* hydroxylated α-Al2O3(0001) surface (15.3 bridging OH/nm²), etch step *Al + *OH + HCl(g) + H2O(g) → *Al-Cl + H2O(g) + H2O(g) (HCl turning OH into H2O, with H2O as the proton's relay), in-plane supercell area: 1.37 nm2: r2SCAN+rVV10 (remark: the saddle covers only a later part of the step; the saddle may be that of another motion) interatomic Al-Cl distance in the activated complex (bond made by the reaction) 4.31 Å, O-H distance at the transition state (a bond that the reaction forms, shorter of two) 0.96 Å, O-H distance at the transition state (a bond that the reaction forms, longer of two) 0.96 Å, chlorine-hydrogen distance in the transition-state geometry, for the bond that breaks 6.38 Å, oxygen-hydrogen distance in the transition-state geometry, for the bond that breaks 2.80 Å, O-Al distance at the transition state, a bond that the reaction breaks, shorter of two 3.36 Å